Task: estimate the optB88-vdW//rev-vdW-DF2 result for the reaction of Mo(PF3)6 gas with 6 (CH3)2NNH2 gas to form solid molybdenum, 12 HCN(g), 6 PH3(g) and 18 HF(g) (remark: this method missed its lab check, putting depositions too far uphill).
Answer: reaction free energy with each gas at 1 bar (300 °C) 0.03 eV

Task: estimate the rev-vdW-DF2 result for the reaction Mo(PF3)6(g) + 2 SiH2I2(g) → MoSi2(s) + 6 PF3(g) + 4 HI(g) (remark: this method missed its lab check, putting depositions too far uphill).
Answer: reaction free energy with each gas at 1 bar (200 °C) -1.73 eV, reaction free energy with each gas at 1 bar (300 °C) -2.78 eV and reaction free energy with each gas at 1 bar (400 °C) -3.81 eV

Q: What does optB88-vdW//rev-vdW-DF2 give for the reaction Ru(Me-amd)2(CO)2(g) + 4 NH3(g) → Ru(s) + 8 HCN(g) + 2 CO(g) + 11 H2(g) (Me-amd: N,N'-dimethylacetamidinate) (remark: this method missed its lab check, putting depositions too far uphill)?
A: The reaction free energy with each gas at 1 bar (400 °C) is -0.34 eV.